Simulation summary

| Crystal | Symmetry | System | Theory | Remark | Result |
|---|---|---|---|---|---|
| hexagonal CdWN<sub>2</sub> | P6<sub>3</sub>/mmc | using the ZnWN<sub>2</sub> cell parameters | TASK | doubtful | m<sub>e</sub>* 0.36 m₀ |
| Rb2CoF4 | I4/mmm | - | DFT (r2SCAN) | - | theoretical band gap E<sub>g</sub> 0.00 eV |
| Hf3ZrCN2 | R3m | - | DFT (LDA) | doubtful: it includes the strain energy of another functional's geometry | ΔE<sub>f</sub> -1.67 eV/atom |
| orthorhombic NiPtSi<sub>2</sub> | Pmc2<sub>1</sub> | using the IrPtSi<sub>2</sub> cell parameters | TM | - | D(E) averaged from about 0.2 eV below to about 0.2 eV above E<sub>F</sub> 0.279 states/eV per atom |
| orthorhombic MnFePtNi | Pmmm | - | PET-OMat-S (machine-learned potential) | - | bulk modulus B 110 GPa |
| Al4NbC5 | I4/m | - | DFT (r2SCAN) | - | mean atomic volume 10.0 Å³ per atom |
| orthorhombic SrS<sub>3</sub> | Aea2 | -2.4% biaxial strain parallel to (001) | DFT (r2SCAN) | - | mean atomic volume 24.7 Å³ per atom |
| high-temperature hexagonal BaAl<sub>2</sub>O<sub>4</sub> | - | - | DFT (r2SCAN) | doubtful | hole conductivity effective mass (directional harmonic mean) 3.174 m₀ |